Within GGA-PBEsol, hexagonal AuBi2Mg6 in P-62m, #189 is found to have a bulk modulus of 48 GPa.

The (001) facet of monoclinic Co2Ni4Pd3 in C2/m, #12 (16.5 Å thick) was studied in r2SCAN meta-GGA, where its net moment equals 0.90 μB/atom.

The (001) surface of Pd8GaTe2 in P-1 (12.7 Å film) was studied in r2SCAN meta-GGA (remark: doubtful: the cells may differ in a second way, such as a distortion that only some of them made, so their differences needn't come from the stated change), where its surface energy equals 0.81 J/m2.

Within PBEsol+DMFT, a sheet of MnFeS2 in P-4m2 (4 layers) is found to have a largest lasting moment of a d shell in the paramagnet of 2.680 μB and a largest instantaneous moment of a d shell of 3.157 μB.

Within GGA-PBEsol, orthorhombic Ge3NiPt2Ti3 in Imm2, #44 is found to have a bulk modulus of 164 GPa.

A neutral tellurium vacancy (site 4 of 6) in monoclinic BiGaSb2Te6 in Cm, #8 (30-atom cell, chemical potentials of the pure elements) was studied in DFT-LDA (remark: doubtful: it includes the strain energy of another functional's geometry), where its defect formation energy equals 1.07 eV.

Within HSE06 hybrid DFT, monoclinic Ge4SiSn in Cm, #8 is found to have a volume of 24.2 Å³/atom.

The (11-20) surface of GeSi3C in R-3m (7.2 Å film) was studied in GGA-PBEsol, where its work function equals 4.75 eV.

The (010) facet of monoclinic ClCsO2Rb in Cm, #8 (4.9 Å thick) was studied in r2SCAN meta-GGA, where its calculated band gap equals 0.00 eV.

A neutral Au vacancy (next to 1 Au, 1 In and 6 Sn) in AuCuInSn3 in P3m1 (36-atom cell) was studied in HSE06 hybrid DFT, where its density of states within about 0.4 eV of the Fermi level equals 0.358 states/eV per atom.

Antimony at the titanium position in orthorhombic Ge3O8Ti in Pmmm, #47 (1 of 4 replaced) was studied in HSE06 hybrid DFT, where its calculated widest gap near the Fermi level equals 2.077 eV, its calculated gap between filled and empty levels equals 1.414 eV, its net spin moment of the cell equals 1 μB and its largest spin moment on one atom equals 0.506 μB.

N substituting for B in AlB2-type ScB2 in P6/mmm (1 in 16) was studied in DFT-LDA, where its substitution energy equals -0.24 eV.

The (010) facet of monoclinic FeO6Sr2Ta in P21/c, #14 (5.6 Å thick) was studied in r2SCAN+rVV10 (remark: not the ground state), where its electron affinity equals 2.58 eV.

Within BLYP, the (110) surface of RhPdZnAl in P4mm (10.7 Å film) (remark: doubtful: it includes the strain energy of another functional's geometry) is found to have a surface energy of 1.02 J/m2.

Within AM05, gallium at the cobalt position in cubic Al2CoRh in Fm-3m, #225 (1 of 8 replaced) is found to have a density of states within about 0.4 eV of the Fermi level of 0.474 states/eV per atom.

W substituting for Ti in TiVRu in I4mm (1 in 9) was studied in r2SCAN+SOC, where its substitution energy equals 0.83 eV.